Computed values

Calculations on a surface Hf atom (bonded to 6 O; 0.9 Å below the adsorbate-free surface's top heavy atom) beside intact adsorbed hexafluorobutadiene on clean monoclinic HfO₂(001) surface (coverage 0.95 × 10¹⁴ cm⁻²) with r2SCAN+rVV10 (remark: the surface is metastable, as it has a lower form; at best metastable, as a reacted form is lower; a bond of the surface opens) yield a distance from Hf to its nearest bonded O neighbour of 2.01 Å and a d_max(Hf–O) of 2.25 Å. Calculations on aqueous [Co(NO3)(OH)(H2O)4]⁺ (octahedral, singlet, ligand bound by 1 O; ligand, in any protonation state: nitrate) with ωB97M-V/SMD//B3LYP-D4 with 12 explicit outer waters yield a Σq_IAO(outer H2O) of 0.38 e. Calculations on Hᵢ–Hf_{Al} in AlN (charge -1, spin 1/2, about C1 symmetry, nucleus: Al with 4 N at 1.88 to 1.90 Å, 3.2 Å from the atom with the most spin) with PBEsol on HSE06 geometries (remark: the isotropic part lacks core polarization) yield an isotropic component of the aluminum-27 hyperfine interaction of 34.8 MHz and an axial part b of the aluminum-27 hyperfine interaction (A∥ = A_iso + 2b) of 0.94 MHz. With DD-PBE0 on HSE06 geometries, we obtain for Mg_{Si}–B_{C} in 4H-SiC (4H polytype, charge -2, spin 1/2, on the quasi-cubic site of C and the quasi-cubic site of Si, about C3v symmetry, nucleus: Si with 4 C at 1.82 to 1.91 Å, 4.95 Å from the atom with the most spin, mean of 3 alike) a spin-up minus spin-down electron count in the atom's Voronoi cell of 0.005 electrons. Calculations on a Gd_{Ti} center in rhombohedral BaTiO₃ with DFT-r2SCAN yield a shortest Gd–O separation, defect charge +1 of 2.18 Å, a gadolinium displacement from the lattice site in the +1 charge state of 0.15 Å, a shortest Gd–O separation, defect charge -1 of 2.20 Å and a gadolinium displacement from the lattice site in the -1 charge state of 0.11 Å. Calculations on the reaction TiCp2(NH)* → TiCp(NH)* + (Cp)* on N/Ti-terminated TiN(100) with optB88-vdW//rev-vdW-DF2 (remark: the same calculation in rev-vdW-DF2 missed its lab check) yield an activation energy from the adsorbed reactant of 0.27 eV. Calculations on the reaction MoCp(CO)2(NO)* → Mo(CO)2(NO)* + (Cp)* on Mo(321) precovered with 10.8 NH per nm² (1.67 nm² cell) with optB88-vdW//rev-vdW-DF2 (remark: the same calculation in rev-vdW-DF2 missed its lab check on clean surfaces' barriers; the barrier may be far too high, as the path may not begin at the reactant's lowest pose; only an estimate, as no saddle converged) yield an apparent activation barrier, referenced to the gas-phase reactant of 0.49 eV. Calculations on the second transition state in the aqueous cleavage of the Si-C bond of Si(OH)3-CH3 (a cluster model of a low-k organosilicate) by F⁻ (2 further explicit waters, etchant at 1 mol/L, associative path; at this point: Si-C breaks and H transfer) with ωB97M-V/SMD//B3LYP-D4 yield a bond order (Wiberg) of the Si–C linkage to the departing fragment of 0.21, an IAO net charge q(Si) of the central atom of 1.93 e and an IAO charge on the leaving C of -1.00 e.